formula	symmetry	case	theory	remark	electron effective mass [electron masses]
Ge3Si3N8	R3	+1.5% uniaxial strain along [0001]	LDA	-	0.42
AsAt$_{3}$	R-3, No. 148	-	LDA	doubtful	0.26
C16H4Cl4N4	P-1	+0.5% biaxial strain in the (010) plane	r2SCAN+D3(BJ)	doubtful	4.80
Al$_{5}$AsGaN$_{5}$	P1, No. 1	-2.4% biaxial strain in the (001) plane	GGA-PBEsol	-	0.25
CuS$_{2}$Y	C2/m, No. 12	-	HSE	-	0.83
ordered Sr$_{0.5}$Ca$_{0.5}$TiN$_{2}$	P4mm, No. 99	-	r2SCAN-L	doubtful	0.31
ScInAl2N4	P3m1	-	GGA-PBEsol	-	0.28
ordered Hf$_{0.8}$Ti$_{0.2}$S$_{0.2}$Se$_{1.8}$	P3m1, No. 156	-	HSE06+D3(BJ)	doubtful	0.82